amorphous InGaZnO4 (cooled at 270 K/ps), In atom (bonded to 6 O; 2.97 Å from the defect) at interstitial H (charge +1; as a hydroxyl; nearest metals Ga at 2.6 Å, Zn at 2.7 Å, In at 2.7 Å, In at 3.0 Å and In at 3.0 Å) by r²SCAN (remark: such values missed their lab check, which had only other elements; a learned potential made the glass; includes a lasting rearrangement of the glass) -> quadrupole coupling constant C_Q of ¹¹⁵In 134 MHz, asymmetry η<sub>Q</sub> of the quadrupole coupling tensor 0.69